Simulation summary

Within transition-state theory on r2SCAN+rVV10, the reaction OH* + aniline → NHPh* + H2O on GaN(0001), with OH on three in four of the top Ga atoms and H2O on the rest (1.05 nm² cell, gas at 10 Pa) (remark: this method missed its lab check on sticking probabilities; other bonds change too; the polar slab has an unscreened field; the slab has a lower form) is found to have a log10 of the net rate per site in s⁻¹ at 150 °C, for this reaction in the absence of competing ones of -7.1, a log10 of the net rate per site in s⁻¹ at 250 °C, for this reaction in the absence of competing ones of -6.4, a log10 of the net rate per site in s⁻¹ at 350 °C, for this reaction in the absence of competing ones of -5.9 and a log10 of the net rate per site in s⁻¹ at 450 °C, for this reaction in the absence of competing ones of -5.5.
a Si dangling bond (three Si back bonds) near the interface of HfO₂/SiO₂/Si(001) (0.6 Å into the Si from interface 4, the lower (001) face of Si against SiO2, total charge 0, reaction: Si-H → bare Si + H on a nearby anion) was studied in HSE06 + transition-state theory with a kT/h prefactor (remark: one path at one site in one model; the products have a lower arrangement; this method missed its lab check), where its log10 k_−1 (k_−1 in s⁻¹, reverse step, ZPE-corrected) at 125 °C equals 10.6 and its log10 k_−1 (k_−1 in s⁻¹, reverse step, ZPE-corrected) at 400 °C equals 11.8.
Within vdW-DF2, PH₃ on Ru(0001)-(1×1)-H with H in fcc hollow sites (intact molecule, surface coverage 0.99 nm^-2) (remark: not checked against measurements) is found to have an adsorbate binding energy Eb (more negative = stronger binding) of -0.20 eV.
Within r2SCAN+rVV10, sphalerite-structure AlN:Sc (41.7 at.% of cations) (zero stress, one Al₂₈Sc₂₀N₄₈ special quasirandom structure (SQS)) (remark: not checked against measurements) is found to have an energy relative to the wurtzite phase of 115.6 meV per formula unit.
a short-circuited Al(111)/wurtzite Zn₀.₆₇Mg₀.₃₃O(0001)/Al(111) capacitor (8 cation planes thick, ordered alloy with zigzag chains of the rarer cation, fcc Al strained to fit the film, single domain) was studied in LDA on r2SCAN+rVV10 geometries (remark: not checked against measurements; an electrode reconstructed; an interface reacted; carriers spilled into the film in r2SCAN+rVV10, so barriers and fields reflect a pinned band edge, not the interface), where its out-of-plane electric field in the film (negative when opposite to the polarization) equals -0.2 MV/cm.
Within r2SCAN+rVV10, polar orthorhombic (Pca21) ZrO₂ with In on 6.25% of the cation sites and Nb on 6.25% of the cation sites (zero stress, one Zr₂₈In₂Nb₂O₆₄ special quasirandom structure (SQS)) is found to have an effective coordination number of indium of 6.5, a mean bond length around In of 2.195 angstrom, an effective coordination number of zirconium of 6.7, a mean bond length around Zr of 2.145 angstrom, an effective coordination number of niobium of 6.4 and a mean bond length around Nb of 2.043 angstrom.
A surface Si atom (bonded to 3 Si, and to Cl of the adsorbate; 0.4 Å below the adsorbate-free surface's top heavy atom; one of 3 alike) beside reacted GaCl3 (split into Ga (on Si) and 3 × Cl (on Si)) on bare Si(100), with buckled dimers (p(2×2)) (coverage 0.85 per nm²) was studied in r2SCAN ΔSCF on r2SCAN+rVV10 geometries (remark: its lab check passed, but had no case like this; other products may be lower), where its Si 2p3/2 core ionization energy (relative to the vacuum level of the surface with no adsorbate, calibrated using one experimental peak) equals 105.13 eV, its Si 2p3/2 chemical shift referenced to the substrate's own Si 2p3/2 line equals 0.88 eV, its initial-state contribution to the Si 2p3/2 core-level shift relative to the substrate peak equals 0.71 eV and its core-hole screening contribution to the Si 2p3/2 BE shift relative to the substrate signal equals 0.17 eV.
gaseous GaMeI (name: iodo(methyl)gallium) was studied in r2SCAN-D4//ωB97X-D3(BJ) (remark: not checked against measurements), where its IP_vert equals 7.75 eV, its IP_ad equals 6.80 eV and its electron affinity E(optimized neutral) − E(optimized anion) equals 1.95 eV.
The N_O-Zn_Ga complex in monoclinic InGaZnO₄ (P2/m) (Ga and Zn ordered in rows, charge +1, spin 1/2, on the O site with 2 Ga and 2 Zn at a mean 1.99 Å, about Cs symmetry, nucleus: In with 5 O at 2.10 to 2.17 Å, 4.1 Å from the atom with the most spin, mean of 2 alike) was studied in hybrid DFT (HSE06) (remark: this charge is never the stable one; the isotropic part lacks core polarization), where its smallest-magnitude principal value of the ¹¹⁵In hyperfine tensor equals -5.32 MHz, its intermediate-magnitude principal value of the ¹¹⁵In hyperfine tensor equals -7.22 MHz and its largest-magnitude principal value of the ¹¹⁵In hyperfine tensor equals -7.31 MHz.
the surface reaction C₂H₄(ads) + O(ads) → CH₂CH(ads) + OH(ads) on Cu(111) was studied in rev-vdW-DF2 (remark: not checked against measurements), where its ΔEr (each adsorbed species calculated separately) equals 0.11 eV.
Within B3LYP-D4/C-PCM, the first transition state in the aqueous cleavage of the Si-Si bond of Si(OH)3-SiH2OH (a cluster model of silicon) by water (3 further explicit waters, in pure water, associative path; at this point: Si-O forms and 2 H transfers) is found to have a Si–Si distance to the leaving group of 2.354 angstrom, a magnitude of the imaginary vibrational frequency of 635 1/cm, a forming Si–O bond distance of 1.826 angstrom and an attack angle relative to the bond to the leaving group of 90 degrees.
the gas-phase reaction TeCl(NEt2) → TeCl + NEt2 was studied in PBE0-D3(BJ), where its interatomic distance from tellurium to the nitrogen atom of the leaving ligand in the reactant equals 1.965 angstrom, its total WMBO to the leaving ligand equals 1.03, its reciprocal of the compliance constant of the bond that breaks equals 317 N/m, its total Bader charge of the departing ligand in the reactant complex equals -0.36 e and its electronic dissociation energy to unrelaxed fragments equals 240 kJ mol⁻¹.
Within r2SCAN+rVV10, the reaction Si-O + HF → Si-F + H-O of one molecule with one Si-O bond in Si₂₇C₁₈O₄₅H₅₄ supercell representing low-k OSG (SiCOH) with 2 terminal methyls per 3 Si (before reaction, with the molecule sitting by one 1.64 Å bond chosen for a low TS, where the attacked Si has bonds to 3 O and 1 C, and the leaving O to 2 Si with a bond angle of 127°) (remark: the glass is a bond-switching model) is found to have a Si(attacked)–O(leaving) distance of 1.67 angstrom, an internuclear distance r between the attacked silicon and the fluorine of the attacking molecule of 3.74 angstrom, a separation of the migrating hydrogen from the molecule-derived fluorine of 0.96 angstrom and a distance d(O–H) between the leaving and transferred atoms of 1.62 angstrom.
antimony-doped wurtzite AlN (16.7% of cation sites) (σ = 0, monodomain, single SQS configuration, Al₄₀Sb₈N₄₈) was studied in r2SCAN+rVV10 (remark: not checked against measurements), where its elastic stiffness constant C11 equals 315 GPa, its elastic stiffness constant C12 equals 113 GPa, its elastic stiffness constant C13 equals 97 GPa, its elastic stiffness constant C33 equals 330 GPa and its elastic stiffness constant C44 equals 92 GPa.
Interstitial K in α-Si3N4 (P31c) (in the growth that favours it most, with chemical potentials relative to the elements of -0.13 eV for K) was studied in r2SCAN with HSE06 band edges (remark: a lower state may be missing; not checked against measurements), where its E_form at the VBM (q = +1) equals -2.20 eV and its defect formation enthalpy with the Fermi energy at midgap equals 0.87 eV.
Y_Si in 4H-SiC (4H polytype, charge 0, spin 1/2, on the quasi-cubic site of Si, about Cs symmetry, nucleus: Si with 4 C at 1.86 to 1.91 Å, 1.88 Å from the atom with the most spin, mean of 3 alike) was studied in r2SCAN on HSE06 geometries (remark: the isotropic part lacks core polarization), where its isotropic ²⁹Si hyperfine parameter A_iso equals 22.5 MHz and its ²⁹Si anisotropic HFCC A_aniso (A∥ = A_iso + 2A_aniso) equals 0.61 MHz.